formula, space group, method, result
hexagonal BaCaNH, P6_3mc, HSE06, average volume per atom 19.3 A^3/atom
PbNbS3, Pm-3m, PBEsol, "near-Fermi-level density of states (DOS, window half-width ≈ 0.2 eV) 0.374 states/eV per atom; arithmetic mean of the Voigt and Reuss shear moduli 23.68 GPa; Young's modulus (Voigt–Reuss–Hill average) 65.70 GPa; elastic stiffness c11 159.6 GPa; elastic stiffness c12 66.04 GPa; elastic stiffness c44 14.45 GPa"